compound; symmetry; functional; result
LaSn2Te4; Cmcm; r2SCAN+rVV10; electronic density of states at the Fermi level N(EF) 0.47 per eV per atom
Cu2Al2Te3Se; C2; r2SCAN+SOC; "valence-band split-off energy 0.39 eV; VB spin splitting 2 meV; valence-band spin-splitting constant 0.22 eV Å; CB spin splitting 2 meV; linear spin-splitting coefficient of the conduction band 0.19 eV Å"
W4Mo3; I4/mmm; DFT (r2SCAN); Fermi-level DOS including spin-orbit effects 0.49 per eV per atom
BaPdTe; P-6m2; r2SCAN+rVV10 shifted to the HSE06 gap; "RI (long-wavelength limit) 3.19; high-frequency dielectric constant 10.1; n at 589 nm 3.74; Δn(λ → ∞) 0.554; birefringence (λ = 589 nm) 0.647; threshold energy for direct absorption of 1 per micrometer 0.81 eV"